Simulation summary

Calculations on the (10-10) surface plane of ordered Sn0.5Ge0.5 (P6_3mc) (H-terminated 11.2 Å slab) with r2SCAN yield an ionization potential (IP) of 4.5 eV.
With PBEsol, we obtain for the (010) surface plane of Ba4SbBr5 (C2/m) (d_slab = 7.4 Å) an ionization potential (IP) of 3.1 eV.
Calculations on the (010) surface of CdZn3Te4 (Cm) (10.9 Å film) with PBEsol yield an ionization potential (IP) of 5.2 eV.
With HLE17, we obtain for a sheet of Cu2CrSe4 (I-42m) (1 layer) an ionization potential (IP) of 6.5 eV.
With HSEsol, we obtain for the (0001) surface plane of NpCl3 (P6_3/m) (d_slab = 6.3 Å) an ionization potential (IP) of 5.7 eV.
Calculations on the (010) surface plane of Mg3SSe2 (Cc) (d_slab = 18.6 Å) with N12-SX yield an ionization potential (IP) of 6.7 eV.
Calculations on the (11-20) surface of Hg2Zn3Se2Te3 (R3m) (6.5 Å film) with HISS yield an ionization potential (IP) of 6.0 eV.
Calculations on the (11-20) surface of K4MgCdSn2 (P-6m2) (5.2 Å film) with HSE12s yield an ionization potential (IP) of 2.6 eV.
Calculations on the (010) surface plane of Cs2NH5 (Cm) (d_slab = 4.4 Å) with sX-LDA yield an ionization potential (IP) of 3.6 eV.
In experiments on BaO (Fm-3m), the ionisation energy is 5 eV (photoemission threshold). Calculations on the (11-20) surface of NiAs-type BaO (P63/mmc) (15.0 Å film) with HSEsol yield an ionization potential (IP) of 2.8 eV.
Calculations on the (11-20) surface plane of LaCaAsSe (R3m) (d_slab = 10.7 Å) with PBEsol yield an ionization potential (IP) of 3.7 eV.
With r²SCAN+SOC, we obtain for the (10-10) surface plane of Zn3S2Se (P31m) (d_slab = 17.3 Å) an ionization potential (IP) of 6.1 eV.